Simulation summary

Task: estimate the DFT (r2SCAN) result for WSiGe (P3212) ([0001] axis strained uniaxially by -0.75%).
Answer: theoretical electronic band gap 0.00 eV

Q: What does HSE06@PBE give for defect chalcopyrite CdGa2Te4 (I-4) (+2% biaxial strain in the (100) plane, other dimensions held)?
A: The theoretical electronic band gap is 1.72 eV.

Task: estimate the DFT (r2SCAN) result for LaBiAl2O6 (R32).
Answer: theoretical electronic band gap 3.22 eV

Task: estimate the optB88-vdW result for LiCuO2 (C2/m).
Answer: theoretical electronic band gap 0.17 eV